Simulation summary

We ran rev-vdW-DF2 on CH$_{3}$OH(ads) → CH$_{3}$O(ads) + H(ads) on Mo(110) at an I precoverage of 6.2 nm⁻² (lateral cell area: 1.12 nm²) (remark: this method missed its lab check on clean surfaces' barriers; any barrier to entering the layer is left out) and found that its apparent activation barrier, referenced to the gas-phase reactant is -0.15 eV.
When O$_{2}$* → 2 O* on PF$_{3}$-precovered Ru(0001) (2.9 PF$_{3}$/nm²) (lateral cell area: 1.02 nm²) is calculated with RPBE//rev-vdW-DF2 (remark: any barrier to entering the layer is left out; the saddle is mainly another motion than the bond's breaking), the apparent activation barrier, referenced to the gas-phase reactant is -1.19 eV.